DFT results

compound, space group, functional, remark, "energy of mixing ΔE_mix (reference states: Na2HgSnSe4 and Na2CdSnSe4, both in space group I-42m) [meV atom⁻¹]"
Na4CdHgSn2Se8, P-42m, r²SCAN+rVV10, doubtful: it includes the strain energy of another functional's geometry, 0.124